With r2SCAN, we obtain for RuPo2 [Pa-3, No. 205] a rigidity modulus of 65 GPa and a Young's modulus E of 160 GPa.

Experiment gives ZrO2 (phase not stated) a shear modulus of 95 GPa (ceramic, 298 K, dense, CaO-stabilised) and a Young's modulus of 190 GPa (298 K). Calculations on ZrO2 [Pnma, No. 62] with r2SCAN+rVV10 yield a rigidity modulus of 88.6 GPa and a Young's modulus E of 227 GPa.

Calculations on LaCuCd [P-62m] with PBEsol yield a rigidity modulus of 21 GPa and a Young's modulus E of 57 GPa.

In the lab, ZnO (wurtzite, P63mc) shows a Young's modulus of 126 GPa (Voigt average from measured single-crystal stiffnesses). In the lab, ZnO (zincite, P63mc) shows a shear modulus of 46.8 GPa (298 K, isotropic average). Calculations on zinc-blende ZnO with r2SCAN yield a rigidity modulus of 41 GPa and a Young's modulus E of 113 GPa.

Calculations on MgHfN2 [I41/amd, No. 141] with r2SCAN yield a rigidity modulus of 157.9 GPa and a Young's modulus E of 377 GPa.

With r2SCAN, we obtain for Tm2Cd2Zn15 [R-3m] a rigidity modulus of 55 GPa and a Young's modulus E of 137 GPa.

Calculations on KNaHg2Bi2 [P-4m2, No. 115] with r2SCAN yield a rigidity modulus of 11.1 GPa and a Young's modulus E of 29.8 GPa.

Calculations on LiBO2 [I-42d] with r2SCAN yield a rigidity modulus of 121 GPa and a Young's modulus E of 293 GPa.